Computed values

Formula & System & Method & Remark & Result \\
\hline
vacuum-separated Hf$_{0.5}$Zr$_{0.5}$O$_2$ (101) slab containing 6 cation planes and constructed from the tetragonal structure (space group P42/nmc) & indexed on a 3.6 × 3.6 × 5.2 Å cell, Hf and Zr in alternate planes, bare, doped with 2 Sc for Hf and 1 O vacancy per 45 Å² cell, dopants in the second cation layer & r2SCAN+rVV10 & not checked against measurements; the doped film is only metastable & average effective coordination number of Sc 6.7; mean Sc–ligand bond length 2.194 Å; mean net atomic charge of Sc from Bader analysis 2.14 e; shortest Sc–Sc distance 3.61 Å; closest Sc-to-O-vacancy distance 4.11 Å; average change in bond vectors far from the dopants 0.01 Å \\
α-cristobalite SiO2(101) with 4.9 single silanols per nm² & band of the Si-O stretch of OH bonded to Si (mixed with the bend of OH bonded to Si; the lower in wavenumber of 2 such; one mode per cell) at the reacting site after the step Hf-O-H* + SiH3(NiPr2) → Hf-O-SiH3* + HNiPr2 (earlier: HfCl4 binds at O-H and loses Cl as HCl, then H2O replaces the grafted group's Cl with OH, releasing HCl (three times)), 1.6 nm² cell & GGA-PBEsol & not checked against measurements; the product may have lower forms & absolute IR intensity A per cell (E-field perpendicular to the surface) 160 km/mol \\